With r²SCAN, we obtain for Ba2OsO3N [Immm] a theoretical Eg of 0.0 eV.
Calculations on Mo2B2O9 [Pm] with HSE yield a theoretical Eg of 3.0 eV.